crystal & space group & case & method & remark & result \\
\hline
monoclinic HZO (HfZrO4) & Pc & tungsten on the hafnium site, total magnetic moment 0 μB for q = +2 and 1 μB for q = +1 & DFT (r2SCAN) & such values missed their lab check & PL band width W(0 K) for electron capture by the +2 state 0.49 eV \\
β-Si3N4(0001) (6.0 NH2/nm², 6.0 NH/nm²) & - & S atom (bonded to N and Si of the surface; accepting an H bond from N) of reacted atomic S (turned into H2NS (with NH2 from the slab, on Si)), θ = 0.67 nm⁻² & PBEsol ΔSCF on r2SCAN+rVV10 geometries & not checked against measurements; other products may be lower & ΔBE(S 2p3/2) vs. gas-phase H2S (reference S bonded to 2 H) -3.43 eV \\
[MoO3(C2H4O2)]²⁻ anion in water & - & distorted trigonal bipyramidal, singlet, ligand bound by 2 alcohol O; ligand, in any protonation state: ethylene glycol & ωB97M-V/SMD//B3LYP-D4 with no outer waters & - & IAO partial charge of Mo 1.81 e; intrinsic atomic orbital charge on the ethylene glycol ligand -1.20 e; mean q_IAO per oxo ligand -0.87 e \\
gas-phase dissociative electron attachment e⁻ + MoMeF5 → MoF5 + CH3⁻ & - & - & B2GP-PLYP-D3(BJ)//ωB97X-D3(BJ) & not checked against measurements & minimum energy thermochemically required for the reaction at 0 K 1.11 eV \\
quartz (silica) & P3221 & hydrogen interstitial defect paired with fluorine on the oxygen site, in the q = 0 charge state & DFT (r2SCAN) & such values missed their lab check & defect-induced change in the 1s binding energy of one oxygen atom 1.4 Å from the center of the defect (initial-state model, relative to the perfect crystal) -0.24 eV; defect-induced change in the 1s binding energy of one oxygen atom 1.6 Å from the center of the defect (initial-state model, relative to the perfect crystal) -0.11 eV; defect-induced change in the 1s binding energy of one oxygen atom 1.7 Å from the center of the defect (initial-state model, relative to the perfect crystal) -0.22 eV; defect-induced change in the 1s binding energy of one oxygen atom 3.4 Å from the center of the defect (initial-state model, relative to the perfect crystal) -0.02 eV; defect-induced change in the 1s binding energy of one oxygen atom 3.5 Å from the center of the defect (initial-state model, relative to the perfect crystal) 0.14 eV; initial-state O 1s BE shift vs. pristine bulk (one atom at 3.7 Å from the defect center, lower-valued of 2 distinct environments there) -0.22 eV \\
surface reaction CCO_ads → C2_ads + O_ads on single-crystal Ru(0001) & - & - & harmonic transition-state theory on optB88-vdW//rev-vdW-DF2 & the same calculation in rev-vdW-DF2 missed its lab check on barriers & log10(k1/s⁻¹), forward step, T = 200 °C -9.1; log10(k1/s⁻¹), forward step, T = 300 °C -5.5; log10(k1/s⁻¹), forward step, T = 400 °C -2.9; 300 °C reverse rate constant per site at unit coverages, log10(k/s⁻¹) -5.3 \\
hydroxylated wurtzite ZnO(0001) (5.6 bridging OH/nm²) & - & surface Zn atom (bonded to 3 O, and to F of the adsorbate; 1.5 Å below the adsorbate-free surface's top heavy atom) beside the adsorbed product of the step O-H* + WF6 → O-WF5* + HF, θ = 0.92 nm⁻² & HSE06 ΔSCF on r2SCAN+rVV10 geometries & its lab check passed, but had no case like this; the slab has an unscreened polarization field; the slab's own field lowers the top's lines by roughly 0.2 eV against the substrate's; the product may have lower forms & binding energy offset of the zinc 2p3/2 photoemission peak from the substrate's own peak 0.20 eV \\
S substituting for one Si atom in the outermost atomic layer of Si-terminated NiSi2(111) & - & - & RPBE on rescaled rev-vdW-DF2 geometries & the same calculation in rev-vdW-DF2 missed its lab check on pure metals & S_Si defect formation energy with chemical potentials from gas-phase H2S minus H2 for S and the elemental solid for Si 0.27 eV; segregation energy E_seg with respect to the same type of site at a depth of 4.6 Å (negative if this site is favoured) -1.37 eV \\
C54 titanium disilicide & Fddd & chromium on the titanium site & DFT (r2SCAN) & not checked against measurements & trace of the relaxation volume tensor -7.5 Å3; local magnetic moment on the solute atom 0.7 Bohr magnetons; change in total magnetic moment due to the defect 0.3 Bohr magnetons; rate of change of formation energy with (001) in-plane biaxial tensile strain 112 meV/%; slope of defect formation energy vs. axial tensile strain, uniaxial stress in the [100] direction 53 meV/% \\
Ti5Si3 & P63/mcm & Ru migration by the vacancy mechanism, on Ti's site, paired with a vacancy of Ti & DFT (r2SCAN) & - & Ru magnetic moment in the lowest-energy configuration 0.02 Bohr magnetons; relaxation volume in the lowest-energy state -12.5 Å3; minimum Ru-Si distance in the ground state 2.50 angstrom; minimum Ru-Ti distance in the ground state 2.55 angstrom \\
vacuum-separated ZrO2 (011) slab containing 10 cation planes and constructed from the non-centrosymmetric orthorhombic structure (space group Pca2_1) & - & c as the polar axis, unpassivated, surface polarity assigned as cleaved & PBEsol on r2SCAN+rVV10 geometries & not checked against measurements; the film left that phase as it relaxed, and what it became depends on the search & surface excess energy per unit area relative to the parent crystal, averaged over both sides 1.224 J/m^2; energy difference E − Em (m: bulk monoclinic P21/c phase) 341.3 meV per cation; vacuum level difference between the polar faces (positive minus negative) 0.00 eV \\
Ca3Ir4Ge4 & I-43m & r2SCAN structure & r2SCAN+SOC & - & ballistic conductance per unit area across the (001) plane 0.225 ×10¹⁵ S/m²; ballistic conductance per unit area across the (110) plane 0.227 ×10¹⁵ S/m²; ballistic conductance per unit area across the (111) plane 0.226 ×10¹⁵ S/m² \\
monoclinic ScAl7N8 & Cm & arsenic on the scandium site, ordered alloy & DD-RSH-CAM & - & closest arsenic–nitrogen distance, charge state +2 1.80 angstrom; off-centre displacement of the As atom at charge +2 0.05 angstrom; closest arsenic–nitrogen distance, charge state 0 1.88 angstrom; off-centre displacement of the As atom at charge 0 0.01 angstrom; closest arsenic–nitrogen distance, charge state -2 1.95 angstrom; off-centre displacement of the As atom at charge -2 0.55 angstrom \\
gas-phase dissociative ionization e⁻ + InMe2(NHtBu) → InMe(NHtBu) + CH3⁺ + 2 e⁻ & - & - & PBE0-D3(BJ)//ωB97X-D3(BJ) & not checked against measurements & minimum energy thermochemically required for the reaction at 0 K 12.62 eV \\
the reaction Al(C2H5)2(acac)* → Al(C2H5)(acac)* + C2H5* on Al/Ni-terminated NiAl(110) & - & acac: acetylacetonate & rev-vdW-DF2 & this method puts whole depositions too far uphill & ΔrE for separately adsorbed species -0.08 eV \\
an adatom of O on free-standing monolayer GaSe & - & - & rev-vdW-DF2 & the same atoms are lower as another defect; not checked against measurements & neutral defect formation energy referenced to O2 gas -0.30 eV \\